- Ru(CH2CHCH2)2(cod) adsorbed on Ru(0001) precovered with 7.5 CO per nm², 1.59 nm² cell, cod: 1,5-cyclooctadiene: rev-vdW-DF2 d_min(C–Ru), adsorbate C to surface Ru 2.29 Å, maximum Ru-C bond length within the adsorbate 2.42 Å, length of the longest C-C bond within the adsorbed species 1.54 Å